## isolated slab with 6 metal-atom layers built from bulk P42/nmc HfO2 in the (101) orientation, indexed on a 3.6 × 3.6 × 5.2 Å cell, with 2 H2O taken up on each face, doped with 1 Ti for Hf per 45 Å² cell, dopants in the second cation layer at the face with the lower vacuum level before doping
r2SCAN on r2SCAN+rVV10 geometries results
remark: the same calculation in r2SCAN+rVV10 missed its lab check; the doped film is only metastable
Ti segregation energy relative to the film centre (negative if favourable): -0.176 eV per Ti